{"compound": "TiO2(101) [I4_1/amd] on spinel MgSc2S4(110)", "method": "r2SCAN+rVV10", "ideal work of separation [J/m2]": 0.792, "minimum atom–atom distance between film and substrate [angstrom]": 2.06, "interface dipole Δ [eV]": 0.0233}
{"compound": "cubic NaBr(110) on sillenite-type Bi12SiO20(110)", "method": "r2SCAN+rVV10", "ideal work of separation [J/m2]": 0.462, "minimum atom–atom distance between film and substrate [angstrom]": 2.26, "interface dipole Δ [eV]": 0.641}
{"compound": "cubic NaCl(100) on orthorhombic BaNb2O6(001), lattice match 2", "method": "r2SCAN+rVV10", "ideal work of separation [J/m2]": 0.648, "minimum atom–atom distance between film and substrate [angstrom]": 2.38, "interface dipole Δ [eV]": -0.473}
{"compound": "cubic VN(100) on tetragonal Mo2N(001)", "method": "r2SCAN+rVV10", "ideal work of separation [J/m2]": 4.27, "minimum atom–atom distance between film and substrate [angstrom]": 2.02, "contact potential Vc [eV]": -0.120}